Computed values

When a neutral Ag-site vacancy (site 2 of 2) in Ag$_{2}$GaVTe$_{4}$ (I$\bar{4}$) (simulation box of 32 atoms) is calculated with DFT-LDA, the total spin moment per cell is 6.926 Bohr magnetons and the maximum local spin moment is 1.721 Bohr magnetons.

We ran DFT (PBEsol) on a neutral Hf vacancy in a sheet of HfZrSe4 (24-atom cell) (remark: doubtful) and found that its total spin moment per cell is 0.461 Bohr magnetons and its maximum local spin moment is 0.038 Bohr magnetons.

When a neutral Hf-site vacancy in CaHfO$_{2}$F$_{2}$ (R3m) (simulation box of 24 atoms) is calculated with DFT-LDA (remark: doubtful: the moment doesn't fit the electron count, so bands are partly filled on this k-mesh), the total spin moment per cell is 1.303 Bohr magnetons and the maximum local spin moment is 0.901 Bohr magnetons.

When N substituting for O in stishovite (SiO2) (P42/mnm) (1 in 16) is calculated with r2SCAN meta-GGA, the total spin moment per cell is 0.999 Bohr magnetons.

We ran r2SCAN meta-GGA on Cl substituting for O (next to 1 Sn and 1 Zr) in Ba2ZrSnO6 (P4/mmm) (1 in 24) (remark: doubtful) and found that its total spin moment per cell is 0.333 Bohr magnetons and its maximum local spin moment is 0.019 Bohr magnetons.

When the point defect Zn_{Al} (site 3 of 4) in ordered AlTe0.25Se0.25S0.5 (P3m1) (site fraction 1/16) is calculated with r²SCAN+rVV10 (remark: doubtful: the moment doesn't fit the electron count, so bands are partly filled on this k-mesh), the total spin moment per cell is 0.556 Bohr magnetons and the maximum local spin moment is 0.083 Bohr magnetons.

When a neutral Ge-site vacancy (site 2 of 2) in GeSi$_{2}$N$_{4}$ (Pm) (simulation box of 28 atoms) is calculated with mBJ, the total spin moment per cell is 4 Bohr magnetons and the maximum local spin moment is 0.628 Bohr magnetons.

When a neutral W-on-Te antisite (site 5 of 7) in WMo3SeTe7 (P3m1) (36-atom cell) is calculated with optB86b-vdW, the total spin moment per cell is 0.000 Bohr magnetons and the maximum local spin moment is 0.001 Bohr magnetons.

When Bi replacing Mo (site 1 of 3) in WMo$_{3}$S$_{2}$Se$_{6}$ (Cm) (substituted fraction x = 1/6) is calculated with PBE+D3(BJ) (remark: doubtful: the moment doesn't fit the electron count, so bands are partly filled on this k-mesh), the total spin moment per cell is 0.798 Bohr magnetons and the maximum local spin moment is 0.152 Bohr magnetons.

We ran r2SCAN meta-GGA on neutral interstitial In in In$_{3}$GaS$_{6}$ (R3) (simulation box of 30 atoms) (remark: doubtful) and found that its total spin moment per cell is 0.364 Bohr magnetons and its maximum local spin moment is 0.044 Bohr magnetons.

When Si replacing P (site 2 of 2) in Lu$_{4}$P$_{2}$S$_{3}$ (P$\bar{6}$m2) (substituted fraction x = 1/6) is calculated with DFT (PBE) (remark: doubtful), the total spin moment per cell is 0.407 Bohr magnetons and the maximum local spin moment is 0.060 Bohr magnetons.

When neutral interstitial F in K$_{3}$Ta$_{2}$NbO$_{9}$ (P4/mmm) (simulation box of 30 atoms) is calculated with r2SCAN meta-GGA, the total spin moment per cell is 1 Bohr magnetons and the maximum local spin moment is 0.531 Bohr magnetons.

When Ge replacing In in Sc$_{2}$InGaO$_{6}$ (R3) (substituted fraction x = 1/4) is calculated with DFT (PBEsol), the total spin moment per cell is 0.924 Bohr magnetons and the maximum local spin moment is 0.269 Bohr magnetons.

We ran DFT (PBEsol) on a neutral Si-site vacancy in eulytite (Bi$_{4}$Si$_{3}$O$_{12}$) (simulation box of 38 atoms) and found that its total spin moment per cell is 4.002 Bohr magnetons and its maximum local spin moment is 0.564 Bohr magnetons.

We ran DFT (PBEsol) on neutral N on the Li site in lithium nitrate (R-3c) (supercell size: 40 atoms) and found that its total spin moment per cell is 1.998 Bohr magnetons.

When a neutral Ga-site vacancy in AlGaN$_{2}$ (P$\bar{4}$m2) (simulation box of 32 atoms) is calculated with r²SCAN+D3(BJ)-ATM (remark: doubtful: the cell, or its vacuum, may be too small for this result), the total spin moment per cell is 1 Bohr magnetons and the maximum local spin moment is 0.361 Bohr magnetons.

When a neutral As vacancy in NaZnAs (P4/nmm) (24-atom cell) is calculated with r2SCAN meta-GGA (remark: doubtful), the total spin moment per cell is 0.481 Bohr magnetons and the maximum local spin moment is 0.030 Bohr magnetons.

We ran DFT (PBE) on a neutral Mn-site vacancy (site 1 of 2) in MgMn$_{3}$Te$_{4}$ (P$\bar{4}$m2) (simulation box of 32 atoms) and found that its total spin moment per cell is 3 Bohr magnetons and its maximum local spin moment is 4.308 Bohr magnetons.

When a neutral Si vacancy (site 2 of 4) in GeSi4 (C2/m) (30-atom cell) is calculated with DFT-LDA, the total spin moment per cell is 0.003 Bohr magnetons and the maximum local spin moment is 0.001 Bohr magnetons.

When Nb replacing W in WMoS$_{4}$ (P$\bar{3}$m1) (substituted fraction x = 1/6) is calculated with rVV10 (remark: doubtful), the total spin moment per cell is 0.196 Bohr magnetons and the maximum local spin moment is 0.029 Bohr magnetons.

We ran SCAN on Sb replacing Si (site 2 of 2) in HfZrSi$_{2}$O$_{8}$ (I$\bar{4}$m2) (x_Sb = 25%) (remark: doubtful) and found that its total spin moment per cell is 0.500 Bohr magnetons and its maximum local spin moment is 0.116 Bohr magnetons.

We ran revTPSS on a neutral N-site vacancy in a sheet of ZrNCl (simulation box of 24 atoms) (remark: doubtful: the moment doesn't fit the electron count, so bands are partly filled on this k-mesh) and found that its total spin moment per cell is 0.556 Bohr magnetons and its maximum local spin moment is 0.061 Bohr magnetons.

We ran rev-vdW-DF2 on Sb replacing Te (site 1 of 2) in W$_{4}$S$_{3}$Se$_{3}$Te$_{2}$ (P3m1) (substituted fraction x = 1/6) (remark: doubtful) and found that its total spin moment per cell is 0.497 Bohr magnetons and its maximum local spin moment is 0.062 Bohr magnetons.

We ran PBE+D3(BJ) on Fe replacing Mo in MoSe$_{2}$ (P6$_{3}$/mmc) (doped at 1 in 8, biaxially strained by -2% in the (0001) plane) and found that its total spin moment per cell is 2 Bohr magnetons and its maximum local spin moment is 1.835 Bohr magnetons.

When N replacing O in LiNbO$_{2}$ (Cmcm) (doped with 25% nitrogen and biaxially strained by -1% in the (11$\bar{2}$0) plane) is calculated with r2SCAN meta-GGA (remark: doubtful), the total spin moment per cell is 0.378 Bohr magnetons and the maximum local spin moment is 0.206 Bohr magnetons.

When O replacing N (next to 3 Al and 1 Sc) in ScAlN$_{2}$ (P3m1) (substituted fraction x = 1/18) is calculated with DFT (PBE) (remark: doubtful), the total spin moment per cell is 0.481 Bohr magnetons and the maximum local spin moment is 0.064 Bohr magnetons.

We ran RPBE+D3 on Bi substituting for Sn (site 3 of 3) in Sn3SSe5 (P3m1) (1 in 12) (remark: doubtful: the moment doesn't fit the electron count, so bands are partly filled on this k-mesh) and found that its total spin moment per cell is 0.556 Bohr magnetons and its maximum local spin moment is 0.045 Bohr magnetons.

When a neutral Mg-site vacancy (site 1 of 2) in Mg$_{3}$Zn$_{2}$O$_{5}$ (R$\bar{3}$m) (simulation box of 40 atoms) is calculated with r²SCAN+D4 (remark: doubtful), the total spin moment per cell is 2 Bohr magnetons.

We ran DFT (PBEsol) on Au replacing Zn in Cd$_{2}$ZnS$_{2}$Se (P3m1) (substituted fraction x = 1/4) (remark: doubtful: the moment doesn't fit the electron count, so bands are partly filled on this k-mesh) and found that its total spin moment per cell is 0.554 Bohr magnetons and its maximum local spin moment is 0.134 Bohr magnetons.

We ran DFT (PBE) on Sb replacing Mg (site 1 of 3) in MgZnO$_{2}$ (P3m1) (substituted fraction x = 1/9) (remark: doubtful) and found that its total spin moment per cell is 0.415 Bohr magnetons and its maximum local spin moment is 0.337 Bohr magnetons.

When vanadium replacing Hf in Ba$_{3}$ZrHf$_{2}$O$_{9}$ (P4/mmm) (substituted fraction x = 1/4) is calculated with RPBE (remark: doubtful), the total spin moment per cell is 1 Bohr magnetons.

When Te replacing Cl in Rb$_{2}$ClI (P4/mmm) (substituted fraction x = 1/8) is calculated with DFT (PBE), the total spin moment per cell is 0.996 Bohr magnetons and the maximum local spin moment is 0.376 Bohr magnetons.